Computed values

monoclinic Ge<sub>3</sub>N<sub>8</sub>SiSn<sub>2</sub> [Pm, monoclinic]
functional: PBEsol
static dielectric constant: 12

trigonal Cu<sub>2</sub>GaInO<sub>4</sub> [P-3m1, trigonal]
functional: PBEsol
remark: doubtful
static dielectric constant: 10

rocksalt FRb
functional: PBEsol
static dielectric constant: 7
experiment: static permittivity = 6.5 (NaCl structure, 300 K)

ZnSiO3 [R3c]
functional: PBEsol
static dielectric constant: 24

zinc-blende GaN [F-43m]
functional: PBEsol
static dielectric constant: 11
experiment: static permittivity = 9.3 (zincblende)

rhombohedral AlF<sub>3</sub>
functional: PBE
static dielectric constant: 5
experiment: static permittivity = 6

monoclinic Au<sub>4</sub>O<sub>3</sub>S<sub>3</sub> [C2, monoclinic]
functional: LDA
remark: doubtful
static dielectric constant: 16

cubic AlB<sub>3</sub>N<sub>4</sub> [P-43m, cubic]
functional: PBE
static dielectric constant: 9

monoclinic AlCoLiNaO<sub>4</sub> [Cm, monoclinic]
functional: PBEsol
remark: doubtful
static dielectric constant: 13

rhombohedral O<sub>3</sub>Sc<sub>2</sub> [R-3c, rhombohedral]
functional: PBEsol
static dielectric constant: 20
experiment: O3Sc2 (bixbyite, Ia-3): static permittivity = 14

GaAlInB5N8 [Pm]
functional: PBEsol
static dielectric constant: 11

trigonal Cl<sub>6</sub>Cu<sub>3</sub>LiNa<sub>2</sub> [P31m, trigonal]
functional: PBE
remark: doubtful
static dielectric constant: 8

Mg2Zn2SnSiO8 [Imm2]
functional: PBEsol
static dielectric constant: 13

orthorhombic Al<sub>3</sub>As<sub>4</sub>Ga [Amm2, orthorhombic]
functional: PBEsol
remark: doubtful
static dielectric constant: 13

Li2SiO3 [Cmc21]
functional: PBEsol
static dielectric constant: 6
experiment: static permittivity = 6.7 (1 kHz to 10 MHz)

rocksalt ClLi [Fm-3m, cubic]
functional: PBE
static dielectric constant: 15
experiment: static permittivity = 11.05 (298 K, at 2 MHz)